First-principles data

Crystal & System & Method & Remark & Result \\
\hline
polar orthorhombic (Pca21) ZrO2 with N on 3.12% of the anion sites and compensating vacancies on 1.56% of the O sites & clamped to the polar phase's (001) plane at -2% biaxial strain, in its own lowest orientation, Zr32O61N2 cell & DFT-PBEsol & not checked against measurements & short lattice constant of the pseudocubic cell 4.953 Å; middle pseudocubic lattice parameter 5.146 Å; longest pseudocubic lattice parameter 5.277 Å \\
dissociation of adsorbed CH3N(CH3)CHCH2 into adsorbed N(CH3)2 and CH2CH on Ni/Si-terminated NiSi(010) (lattice parameters b < a < c) & - & harmonic transition-state theory on r2SCAN+rVV10//rev-vdW-DF2 & the same calculation in rev-vdW-DF2 missed its lab check on barriers & log10 k_fwd (s⁻¹) at 200 °C 5.3; log10 k_fwd (s⁻¹) at 300 °C 6.8; log10 k_fwd (s⁻¹) at 400 °C 7.9; log10(k_rev/s⁻¹) at 300 °C, per site at unit coverages 1.1; base-10 logarithm of the reactive sticking coefficient at 300 °C 0.0 \\
amorphous indium-gallium oxide (2:1 In:Ga) & O atom (bonded to 2 In and 1 Ga at 1.84 to 2.13 Å), sample 8, generated by quenching, no defect introduced & LAK on r2SCAN geometries & such values missed their lab check; a learned potential made the glass & ¹⁷O QCC (C_Q) 5.76 MHz \\
near-interface Ga vacancy in a pseudomorphic In0.5Ga0.5As/InP(001) heterostructure & 5.2-Å depth into In0.5Ga0.5As relative to interface 1, bonded to 4 As atoms & DFT-HSE06 & one site in one model; shallow levels aren't counted; the defect moves or rebonds away from this site & equilibrium defect charge state across the full band gap of In0.5Ga0.5As 1 e \\